{"formula": "single Na adatom on a freestanding 1T-PtSe2 monolayer", "xc": "hybrid DFT (HSE06)", "remark": "such sites, shapes and spins missed their lab check", "height of the Na atom above the sheet's outer atomic plane (charge 0) [Å]": 2.06, "Bader charge of the Na atom (charge 0) [e]": 0.85, "net spin moment (charge -1) [μB]": 0.0, "distance from the Na atom to its nearest neighbour, Se (charge -1) [Å]": 2.88, "height of the Na atom above the sheet's outer atomic plane (charge -1) [Å]": 2.02, "Bader charge of the Na atom (charge -1) [e]": 0.80}